Crystal	Symmetry	Case	Theory	Result
Ga3InPSb3	Amm2	biaxially strained by -1.5% in the (100) plane	PBE0	theoretical smallest direct gap 1.286 eV; median energy of the optical transitions 4.753 eV
K2S3	Cmc21	+2.4% uniaxial deformation along [100], cell otherwise fixed	GW (G0W0@r²SCAN)	theoretical smallest direct gap 3.297 eV
CsRbLa2O4	P-6m2	-2% uniaxial strain along [1-100]	HSE06	theoretical smallest direct gap 4.423 eV; median energy of the optical transitions 10.56 eV; energy relative to the unstrained cell 3.720 meV/atom; uniaxial stress, positive in tension -2.721 GPa
AlBiLa2O6	I4/m	-	B3LYP	theoretical smallest direct gap 4.242 eV; median energy of the optical transitions 8.947 eV